{"formula": "Ca2Pd4Ge3Si", "sg": "C222, No. 21", "case": "La_Ca, 1 in 6", "xc": "PET-OMat-S (machine-learned potential)", "substitutional energy [eV]": -0.9}
{"formula": "RuCu3Al6", "sg": "P3m1, No. 156", "case": "Pb_Al (site 1 of 6), 1 in 18", "xc": "PET-OMAD-S (machine-learned potential)", "substitutional energy [eV]": 1.7}
{"formula": "Zr6In2N", "sg": "Fm-3m", "case": "P substituting for N, 1 in 4", "xc": "MACE-MPA-0 (machine-learned potential)", "substitutional energy [eV]": 1.6}
{"formula": "Sc2Ir", "sg": "Fd-3m, No. 227", "case": "W_Sc (6-fold site), 1 in 16", "xc": "TPSS", "remark": "doubtful: it includes the strain energy of another functional's geometry", "substitutional energy [eV]": 1.1}
{"formula": "BaGa4", "sg": "I4/mmm, No. 139", "case": "La_Ba, 1 in 5", "xc": "r2SCAN+D3(BJ)", "substitutional energy [eV]": -0.3}
{"formula": "TaVFe4", "sg": "F-43m, No. 216", "case": "Ni_Fe, 1 in 16", "xc": "PBEsol", "remark": "doubtful", "substitutional energy [eV]": 0.0}
{"formula": "Zr6IrSn2", "sg": "P-62m, No. 189", "case": "Sb_Sn, 1 in 6", "xc": "r2SCAN", "substitutional energy [eV]": -0.7}
{"formula": "Pd2AgSn", "sg": "P4/mmm", "case": "Cd substituting for Pd (next to 8 Pd and 4 Sn), 1 in 16", "xc": "PBEsol", "substitutional energy [eV]": 0.6}
{"formula": "NbMo3S4Se4", "sg": "Pmm2", "case": "Sb substituting for Se (next to 3 Mo), 1 in 8", "xc": "MACE-MPA-0 (machine-learned potential)", "remark": "doubtful: it includes the strain energy of another functional's geometry", "substitutional energy [eV]": 1.7}
{"formula": "Fe3Ni4Al", "sg": "C2/m", "case": "Ge substituting for Al, 1 in 4", "xc": "r2SCAN", "substitutional energy [eV]": 0.8}
{"formula": "PdCuTe4", "sg": "P2/m, No. 10", "case": "P_Te (next to 1 Cu and 2 Pd), 1 in 32", "xc": "PBEsol", "remark": "doubtful: this method may have relaxed the cell to another structure than the given one", "substitutional energy [eV]": 0.7}
{"formula": "4H-Ge", "case": "Cl_Ge (site 2 of 2), 1 in 72", "xc": "LDA", "remark": "doubtful: it includes the strain energy of another functional's geometry", "substitutional energy [eV]": 1.2}
{"formula": "La3Ir7Pd2", "sg": "C2/m", "case": "Pt substituting for Ir (6-fold site), 1 in 21", "xc": "r2SCAN+D3(BJ)+SOC", "remark": "doubtful: it includes the strain energy of another functional's geometry", "substitutional energy [eV]": -0.7}
{"formula": "full-Heusler MnCo2Si", "case": "Ta_Co, 1 in 16", "xc": "MACE-MPA-0 (machine-learned potential)", "substitutional energy [eV]": 1.2}
{"formula": "Rb2K2CdP2", "sg": "R-3m, No. 166", "case": "Ba_Rb, 1 in 8", "xc": "PBEsol", "substitutional energy [eV]": -0.4}
{"formula": "Sn3GeS3Se5", "sg": "P3m1, No. 156", "case": "Nb_Sn (site 2 of 3), 1 in 12", "xc": "r2SCAN", "remark": "doubtful: it includes the strain energy of another functional's geometry", "substitutional energy [eV]": -1.5}